Within DFT (PBEsol), normal spinel magnesium orthostannate (under an applied pressure of 10 GPa) is found to have a lowest optical phonon at the zone centre (negative if imaginary) of 154.5 cm⁻¹, a mean electronic relative permittivity of 3.760, a long-wavelength refractive index (mean over directions) of 1.939 and a birefringence (extraordinary less ordinary index) of 0.000.

Within DFT (PBE), PtSn4 in Ccce is found to have a formation energy of -0.2 eV per atom.

NbWO5 in Pmmm, orthorhombic was studied in WC, where its formation energy equals -2.4 eV per atom.

Within DFT (PBE), SrPbTiSnO6 in I-4m2, tetragonal is found to have a lattice constant a of 5.710 Å, a lattice constant c of 8.074 Å, a density of 7.032 g/cm³ and a mean distance to the nearest neighbour of 2.157 Å.

Within r2SCAN meta-GGA, KYS2 in R-3m, rhombohedral (under uniaxial strain of +1.5% in the [11-20] direction) is found to have a lattice constant c of 21.87 Å, a density of 3.059 g/cm³, a mean distance to the nearest neighbour of 2.867 Å, a shortest distance from K to its first shell of neighbours of 3.190 Å, a longest distance from K to its first shell of neighbours of 3.199 Å and a mean transverse strain of -0.368 %. In the lab, unstrained KYS2 (α-NaFeO2 type, R-3m) shows a = 4.022, c = 21.85 Å.

4H-zinc monosulfide in P6_3mc, hexagonal was studied in DFT (PBEsol), where its density equals 4.204 g/cm³, its mean distance to the nearest neighbour equals 2.320 Å, its lattice constant a equals 3.787 Å, its lattice constant c equals 12.40 Å and its shortest distance from Zn to another atom equals 2.319 Å. In experiments on it, a = 3.814, c = 12.46 Å (4H). In experiments on ZnS (wurtzite, P63mc), the density is 4.09 g/cm³ (natural mineral).

Within HSE06@PBE, a two-dimensional crystal of InGaSSe (+4.8% in-plane uniaxial strain perpendicular to the shortest lattice vector, other dimensions fixed) (remark: doubtful) is found to have an ionization energy of 6.6 eV.

Within PW91, PbHgS2 in P3m1, trigonal is found to have a hole mass (harmonic mean over directions) of 0.716 m_e.

Within DFT-LDA, Na3BrI2 in P4/mmm, tetragonal is found to have a hole mass (harmonic mean over directions) of 0.666 m_e.

Within PET-OMat-S (machine-learned potential), RuNiAl2 in P4/mmm, tetragonal (-1.5% uniaxial deformation along [100], cell otherwise fixed) is found to have an energy relative to the unstrained cell of 2.515 meV/atom and a uniaxial stress, positive in tension of -4.197 GPa.

Li2InAlS4 in I-4, tetragonal was studied in DFT (PBEsol), where its volume equals 21 Å³ per atom.

Within MS2, NiAs-type titanium monoarsenide is found to have a volume of 17 Å³ per atom.

Ru2NiAl3 in Cmmm, orthorhombic was studied in r2SCAN meta-GGA (remark: doubtful: the average over energy may be far from the value at the Fermi level itself, and can even change the other way), where its density of states within about 0.2 eV of the Fermi level equals 0.228 states/eV per atom.

MgBe2P2 in P-3m1, trigonal (-2.4% uniaxial deformation along [11-20], cell otherwise fixed) was studied in DFT-LDA (remark: without LO-TO splitting), where its highest zone-center phonon equals 560 cm⁻¹.

Within HSE06@PBE, Zr2SiN4 in I-42d, tetragonal is found to have a calculated band gap of 2.6 eV.

In2Ga2SSe3 in P3m1, trigonal was studied in DFT-LDA, where its calculated smallest direct gap equals 0.231 eV.